{"formula": "(101) face of alpha-cristobalite SiO2 carrying 4.9 hydroxyls per square nanometre as single silanols", "case": "C atom (in C2H7Si; bonded to 3 H and Si; one of 2 alike) of the adsorbed product of the step O-SiMe2(NMe2)* → O-SiHMe2* + MeN=CH2 (earlier: SiMe2(NMe2)2 binds at O-H and loses NMe2 as HNMe2), adsorbed at a surface density of 0.61 × 10¹⁴ per cm²", "xc": "PBEsol ΔSCF on r²SCAN+rVV10 geometries", "remark": "its lab check passed, but had no case like this; the product may have lower forms", "C 1s core-level binding energy (CLBE, from the surface's pre-adsorption vacuum level, aligned to one measured peak) [eV]": 289.92}
{"formula": "bare TiN(100) surface", "case": "Si2Cl6 adsorbed, in-plane cell area 1.16 nm²", "xc": "RPBE//r²SCAN+rVV10", "remark": "not checked against measurements; the adsorbed molecule has a nearly broken bond", "adsorption energy for molecular (undissociated) adsorption, negative if favorable [eV]": -0.46}
{"formula": "monoclinic HfO2", "sg": "P21/c", "case": "C on O's site, on the O site with 3 Hf neighbours at a mean 2.08 Å, net spin 1 μB at charge +5 and 0 μB at charge +4", "xc": "HISS", "remark": "it has rearranged away from the named sites; one charge is never the lowest (negative U); this method missed its lab check", "transition level ε(5+/4+) measured from the VBM [eV]": 1.95, "transition level ε(5+/4+) measured down from the CBM [eV]": 4.63}
{"formula": "bare Cu(111)", "case": "reaction [C4H9S]* + Ru(EtCp)2 → EtCp* + [C4H9S]Ru(EtCp) (Ru(EtCp)2 = bis(ethylcyclopentadienyl)ruthenium) at a full inhibitor layer of butanethiol (bound by BuSH → C4H9S* + ½ H2; 6.1 per nm²), 1.48 nm² cell, gas at 10 Pa", "xc": "transition-state theory on optB88-vdW//r²SCAN+rVV10", "remark": "not checked against measurements; a surface atom is drawn up, over an unknown barrier; an inhibitor lifts off the surface, over an unknown barrier; from a constrained structure, not a true saddle; includes a rearrangement of the surface; the top may be a constrained point on the way into the layer; with estimated vibrations", "log10 of the surface reaction rate constant relative to the adsorbed state, k in s⁻¹, T = 250 °C": -20.0}
{"formula": "bare α-Al2O3(0001)", "case": "surface Al atom (bonded to 3 O, and to Cl of the adsorbate; 0.3 Å above the adsorbate-free surface's top heavy atom) beside intact adsorbed SiMe3Cl, coverage 0.73 per nm²", "xc": "PBEsol ΔSCF on r²SCAN+rVV10 geometries", "remark": "its lab check passed, but had no case like this; at best metastable, as a reacted form is lower", "ΔBE(Al 2p3/2) vs. the substrate peak [eV]": 0.05}
{"formula": "gas-phase reaction RuCp2 + Si(OH)3(Si(OH)3) → Ru(Si(OH)3)Cp + Si(OH)3(cyclo[CHCHCHCHCH])", "case": "second reactant: a molecular model of an oxygen vacancy, which is an Si-Si bond; surface modeled: silica", "xc": "ωB97M-V//ωB97X-D3(BJ)", "remark": "not checked against measurements; the new group bends back onto the metal, which a surface may not allow", "reaction enthalpy ΔH_r (298 K) [kJ/mol]": 273.5, "Gibbs free energy of reaction at 100 °C and 1 bar [kJ/mol]": 258.7, "Gibbs free energy of reaction at 200 °C and 1 bar [kJ/mol]": 254.8, "Gibbs free energy of reaction at 300 °C and 1 bar [kJ/mol]": 250.9, "Gibbs free energy of reaction at 400 °C and 1 bar [kJ/mol]": 247.0}
{"formula": "gaseous Ta(SH)5⁻", "case": "doublet, anion of: pentakis(sulfanyl)tantalum", "xc": "ωB97X-D3(BJ)", "Hirshfeld charge on Ta [e]": 0.30, "least positive Hirshfeld charge on one sulfanyl ligand [e]": -0.29, "most positive Hirshfeld charge on one sulfanyl ligand [e]": -0.21, "spin population (Hirshfeld) of the tantalum atom": 0.77, "lowest Hirshfeld spin population on one sulfanyl ligand": 0.01, "highest Hirshfeld spin population on one sulfanyl ligand": 0.06}
{"formula": "bare Ir(111)", "case": "Ti atom (bonded to 4 N, and to Ir of the surface) of intact adsorbed Ti(NMe2)4, coverage 0.98 per nm²", "xc": "PBEsol ΔSCF on r²SCAN+rVV10 geometries", "remark": "not checked against measurements; less sure for a transition metal in a compound", "core-level Ti 2p3/2 binding-energy shift (relative to Ti bonded to 4 N in gaseous Ti(NMe2)4, after adding the adsorbate-free surface's work function) [eV]": 0.38}
{"formula": "the gas-phase ion-pair formation e⁻ + MoO2(OEt) → MoO(OEt)⁺ + O⁻ + e⁻", "xc": "PBE0-D3(BJ)//ωB97X-D3(BJ)", "remark": "not checked against measurements", "thermochemical threshold E_th(0 K) [eV]": 12.38}
{"formula": "beta-silicon nitride", "case": "complex formed by antisite silicon on the nitrogen sublattice and a nitrogen monovacancy, charge +1, spin 1/2, on the N site with 3 Si at a mean 1.73 Å and the N site with 3 Si at a mean 1.74 Å, about C1 symmetry, nucleus: Si with 1 N at 1.94 Å and 3 Si at 2.17 to 2.22 Å, part of the defect, 3.6 Å from the atom with the most spin", "xc": "r²SCAN on HSE06 geometries", "∫(ρ↑ − ρ↓) dV over the atom's Voronoi cell [electrons]": 0.007}
{"formula": "thermal ALD of Mo on Mo(110) from MoH2(EtCp)2, then NH3, then H2", "case": "doses: 10 Pa for 2 s then 100 Pa for 10 s then 100 Pa for 10 s, with 5 s purges", "xc": "a mean-field microkinetic model on r²SCAN+rVV10//rev-vdW-DF2 (worse than guessing on published processes)", "remark": "this model missed its lab check; the precursor already loosens a ligand as it lands; the model has no sink for the precursor's carbon, so any that stays limits growth; no growth of Mo, with solid MoC favoured; that may be false, as this functional puts deposition too far uphill", "net Mo growth per cycle at 100 °C [atoms/nm²]": 0.00, "net Mo growth per cycle at 200 °C [atoms/nm²]": 0.00}
{"formula": "InGaZnO4 (amorphous, low density, 4.75 g/cm³)", "case": "O atom (bonded to 2 In, 1 Ga and 1 Zn; 3.27 Å from the defect) at an O vacancy (charge +2; the missing O was bonded to 1 In, 1 Ga and 1 Zn; nearest metals Zn at 1.7 Å, In at 2.3 Å, Ga at 2.3 Å, Ga at 3.3 Å and Zn at 3.5 Å)", "xc": "r2SCAN", "remark": "such values missed their lab check; a learned potential made the glass; the sign means little, as η is near 1", "¹⁷O quadrupole coupling C_Q (eQV_zz/h) [MHz]": 2.54, "η_Q": 0.94}